Computed values

the study of a defect (r²SCAN+rVV10, against HSE06's band edges) gives Bi_{Se} in K2SnSe2 (space group P21/c, No. 14) a defect formation energy at mid-gap under the most favorable growth conditions of 0.69 eV. r²SCAN+rVV10 gives AuAsSe (space group Pnma, No. 62) an incompressibility of 60 GPa. r2SCAN gives Mg5Ta3N8 (space group R-3m, No. 166) a D_calc of 7.80 g/cm^3, an energy relative to competing phases of 36 meV/atom, a cohesive energy per atom of 5.71 eV atom⁻¹ and a N(E_F) of 0.15 per eV per atom. r2SCAN predicts that AuCu3-type MgPd3 (100) has a surface energy γ of 1.57 J m-2. r²SCAN+U gives TbFeO3 (space group Pnma, No. 62) a D_calc of 7.69 g/cm^3 and an energy relative to competing phases of -19 meV/atom. Experiment gives it a density of 7.657 g/cm³ (single crystal, X-ray density, X-ray diffraction). r²SCAN+rVV10 predicts that AlSiS (space group R-3m, No. 166) has an enthalpy of formation of -0.68 eV atom⁻¹. r2SCAN gives V2Ru3Si (space group Cmmm, No. 65) an incompressibility of 262 GPa. r2SCAN gives neutral V_{C} in Nb5C4 (space group I4/m, No. 87) a net magnetic moment of the vacancy supercell relative to the pristine supercell of 0.00 μB. r2SCAN gives Zr3Cu4Ge2 (11-20) (space group P-62m, No. 189) a non-dissociative NH3 adsorption energy with the r2SCAN functional of -1.27 eV. r2SCAN gives V6MnGa (space group P4/mmm) a modulus of rigidity of 56 GPa and a Young's modulus of 149 GPa. r2SCAN gives MgZr2Be2 (space group P4/mbm, No. 127) a magnetic moment of 0.00 μB per atom. r2SCAN gives V24Mo24C24F (space group P31m) (no spin) an enthalpy of formation of -0.34 eV atom⁻¹. r2SCAN gives neutral V_{S} in ordered GeSe0.8S0.2 (space group C2/m, No. 12) (sulfur chemical potential at its upper limit) a defect formation energy of 2.37 eV. r2SCAN predicts that the (100) surface of Ti3GaC (space group Pm-3m) has a surface energy γ of 1.97 J m-2. r2SCAN predicts that HfTaC2 (space group R-3m, No. 166) (partner: TiN(001), face: (1 0 4)) has an adhesion energy per unit area on TiN(001) from r2SCAN DFT of 2.99 J m-2. r²SCAN+U (on a learned potential's structures, which DFT didn't relax again where its forces were small, with any size correction from that potential's own relaxations) gives ZnNiGeO4 (space group Imma) (ion: O, by: vacancy, directions: 3) (remark: here with no correction for the supercell's size) an E_m (O vacancy, 3D) of 1.27 eV. r2SCAN gives the (100) surface of MgSb2O6 (space group P42/mnm) an energy change upon NH3 adsorption on a metal or metalloid ion of -1.74 eV. the study of adsorption in HSE06+D4 (starting from r²SCAN's structures) gives TmCoB (001) (space group P4/nmm, No. 129) a H* adsorption energy ΔE_ads (hybrid DFT, HSE06+D4) of -0.84 eV, a N* adsorption energy ΔE_ads (hybrid DFT, HSE06+D4) of -2.69 eV and a difference in adsorption energies ΔE_ads(H) − ΔE_ads(N) from D4-corrected HSE06 of 1.85 eV. the study of a defect (r²SCAN+rVV10, against HSE06's band edges) gives Ag_{i} in AgMg2InSe4 (space group Cm, No. 8) a defect formation energy at mid-gap under the most favorable growth conditions of 0.64 eV and an interstitial formation energy at mid-gap (elemental reference) of 0.64 eV. r2SCAN gives TaSi (space group Pnma, No. 62) a V/N of 15.2 Å³ per atom. r2SCAN gives the (112) surface of Zn2SeS (space group P-4m2) (remark: on (112), nearest to S and Zn) a r2SCAN E_act for H2_ads dissociation of 1.24 eV, a DFT-r2SCAN reaction barrier for H2 dissociation starting from the free molecule and clean surface of 1.174 eV, an adsorption energy ΔE_ads of H2 dissociated into neighboring fragments, calculated with r2SCAN of 0.78 eV and an energy of the H2 dissociation transition state with the r2SCAN functional of 1.17 eV. r2SCAN gives HoNi5Ga7 (010) (space group Imm2, No. 44) (treated as non-magnetic) a surface energy γ of 1.39 J m-2. the study of doping limits (r²SCAN+rVV10, against HSE06's band edges) predicts that BiSiSe3 (space group P-31m, No. 162) has an n-type doping limit below the conduction band minimum of 0.12 eV and a p-type Fermi-level pinning energy above the valence-band maximum of -0.21 eV. r²SCAN+rVV10 gives TaNiB2 (space group Pnma, No. 62) a D_calc of 11.52 g/cm^3, an energy relative to competing phases of -50 meV/atom, a cohesive energy per atom of 7.15 eV atom⁻¹ and a N(E_F) of 0.20 per eV per atom. In experiments on TaNiB2 (phase not stated), the density is 10.1 g/cm³. r2SCAN gives HfTi3CN3 (space group R3m, No. 160) an incompressibility of 273 GPa. r²SCAN+D4 gives LaCCl (space group C2/m, No. 12) an elongation of the equilibrium crystal shape of 1, a flatness of the Wulff polyhedron of 6.576, a surface area fraction of the dominant form on the equilibrium crystal shape of 73 %, a weighted surface energy γ̄ (Wulff shape) of 0.19 J m-2, a formation energy of a 5 nm nanoparticle of -1.479 eV atom⁻¹ and a degree of sphericity of the equilibrium crystal habit of 0.54. r2SCAN gives Ba4Sn2O (space group P21/m, No. 11) an enthalpy of formation of -1.31 eV atom⁻¹. r2SCAN predicts that the dilute limit of Ir doping in C49 ZrSi2 has a ΔH_sol(Ir) of -0.03 eV, a solution enthalpy ΔH_sol of Ir at the solid solubility limit of 1.72 eV and a volume change per Ir solute atom of 1.4 Å³. r2SCAN gives Sr2Au3Ga (space group Cm, No. 8) (treated as non-magnetic) a D_calc of 9.53 g/cm^3, a cohesive energy per atom of 3.52 eV atom⁻¹ and a N(E_F) of 0.555 per eV per atom. r²SCAN, against HSE06's band edges predicts that Fe_{Si} in K4BaTa6Si4O26 (space group Amm2, No. 38) has an E_C − E_D of 3.15 eV, an acceptor transition level relative to the valence band maximum of 1.50 eV and an ionisation energy of the defect's deepest level with respect to the closer band edge of 1.50 eV. r²SCAN+rVV10 predicts that the (120) surface of SiSe2 (space group Ibam) has a surface energy γ of 0.13 J m-2. HSE06 gives arsenopyrite-type RuAsS a calculated minimum direct energy gap of 1.94 eV and a calculated fundamental gap including spin–orbit effects of 1.56 eV. In the lab, it shows an optical gap of 1.2 eV (arsenopyrite type, 298 K, approximate, diffuse reflectance).